DFT results

## TiN [Pm-3m]
MACE-MPA-0 (machine-learned potential) results
relative energy E_rel vs. the WC-type polymorph: 580.5 meV atom⁻¹